crystal & symmetry & case & theory & median mean free path (MFP) of heat-conducting phonons [nm] & median group speed of heat-conducting phonon modes [km s⁻¹] & median τ of heat-carrying phonons [ps] \\
\hline
cubic ordered Mg$_{0.25}$Cd$_{0.75}$O & P$\bar{4}$3m & T = 300 K & DFT-r2SCAN & 54 & 2.2 & 21 \\
YSi3 & I4/mmm & at 600 K & DFT-r2SCAN & 9.0 & 3.2 & 2.3 \\
triclinic Y$_{6}$CrSi$_{2}$S$_{14}$ & P1 & T = 600 K & DFT-r2SCAN & 16 & 3.0 & 4.0 \\
tetragonal CuFe$_{2}$InSe$_{4}$ & I$\bar{4}$2m & T = 300 K & DFT-r2SCAN & 120 & 2.1 & 51 \\
tetragonal Ba$_{2}$HfZrN$_{4}$ & P4mm & T = 600 K & DFT-r2SCAN & 4.4 & 2.4 & 2.7 \\
trigonal ordered Mg$_{0.5}$Hg$_{0.5}$S & P3m1 & T = 300 K & DFT-r2SCAN & 14 & 2.8 & 4.6 \\
BaAsF & Cmcm & at 300 K & r²SCAN+rVV10 & 16 & 1.8 & 9.3 \\
orthorhombic La$_{2}$PtO$_{4}$ & Cmce & T = 300 K & DFT-r2SCAN & 25 & 2.6 & 10 \\
cubic Ca$_{6}$PdO$_{8}$ & Fm$\bar{3}$m & T = 300 K & DFT-r2SCAN & 66 & 3.9 & 16 \\
orthorhombic LaScSe$_{3}$ & Pnma & T = 600 K & r²SCAN+rVV10 & 4.2 & 1.9 & 2.1 \\
tetragonal LiGa(SeO$_{3}$)$_{2}$ & I$\bar{4}$2d & T = 600 K & DFT-r2SCAN & 12 & 2.3 & 4.3 \\
monoclinic InCrCl$_{6}$ & C2 & T = 300 K & r²SCAN+U+rVV10 & 37 & 2.2 & 15 \\
tetragonal CdIn$_{2}$SiAs$_{4}$ & I$\bar{4}$2m & T = 600 K & r²SCAN+rVV10 & 94 & 2.2 & 35 \\
cubic lutetium(III) oxide & - & T = 300 K & DFT-r2SCAN & 160 & 2.5 & 56 \\
Ba2MnAs2 & Ibam & at 300 K & r²SCAN+rVV10 & 25 & 1.8 & 11 \\
orthorhombic Y$_{3}$VO$_{6}$ & Cmc2$_{1}$ & T = 600 K & r²SCAN+U & 16 & 3.2 & 4.5 \\
tetragonal CrTiSbO$_{6}$ & P4$_{2}$nm & T = 300 K & r²SCAN+U & 99 & 4.2 & 20 \\
SrInAsO & P63mc & at 600 K & DFT-r2SCAN & 12 & 2.1 & 5.6 \\
monoclinic Sr$_{2}$FeF$_{6}$ & P2$_{1}$/c & T = 300 K & r²SCAN+U & 11 & 2.1 & 4.5 \\
tetragonal Li$_{3}$AuO$_{3}$ & P4$_{2}$/mnm & T = 300 K & DFT-r2SCAN & 120 & 2.6 & 39 \\
monoclinic GdP$_{5}$ & P2$_{1}$/m & T = 600 K & DFT-r2SCAN & 35 & 2.8 & 11 \\
sarcopside-type cobalt orthophosphate & - & T = 600 K & r²SCAN+U & 10 & 3.0 & 2.8 \\
orthorhombic BiCu$_{2}$O$_{2}$(AsO$_{4}$) & Pnma & T = 600 K & DFT-r2SCAN & 4.5 & 1.9 & 2.7 \\
orthorhombic Rb$_{3}$AuGe$_{4}$ & Pmmn & T = 300 K & DFT-r2SCAN & 15 & 1.3 & 9.4 \\